Simulation summary

Within r2SCAN, CuInF₅ (copper indium fluoride) in C2/c, no. 15 is found to have a high-frequency edge of the phonon DOS of 664 cm^-1, an ωLO,max at Γ of 664 cm^-1, a phonon band center of 263 cm^-1, a TD derived from the average phonon frequency of 505 K, a max. phononic bandgap width of 11 cm^-1 and a phonon zero-point energy EZP of 48.9 meV/atom.

Within r2SCAN+U, AgCuNi₂F₈ (silver copper nickel fluoride) in Cmmm, no. 65 (remark: has imaginary modes; may be too low, without LO-TO splitting) is found to have a high-frequency edge of the phonon DOS of 516 cm^-1.